Si dangling bond (backed by three C) with Sb in place of the Si near the interface of nitrided SiO2 on the polar faces of 4H-SiC, 0.7 Å deep on the 4H-SiC side of interface 1, nitrided SiO2/Si-face 4H-SiC(0001) | HISS (remark: one site in one model; one charge is only metastable; the same calculation in HSE06 missed its lab check) | thermodynamic charge-state transition energy (+2/+1) measured from the valence band top of 4H-SiC: -0.64 eV
a Si vacancy near the interface of Al2O3 on 4H-SiC(0001), 4.0 Å into the 4H-SiC from interface 2, the C face, (000-1), of 4H-SiC against Al2O3, at a site bonded to 4 C | DFT-HSE06 (remark: one site in one model; a metastable level; the defect moves or rebonds away from this site; this method missed its lab check) | thermodynamic charge-state transition energy (+2/+1) measured from the valence band top of 4H-SiC: 1.36 eV | ε(+2/+1) relative to the conduction band minimum of 4H-SiC, measured downward: 1.77 eV | (+2/+1) charge transition level above the a-Al2O3 VBM: 3.89 eV | E_CBM(a-Al2O3) − ε(+2/+1): 1.55 eV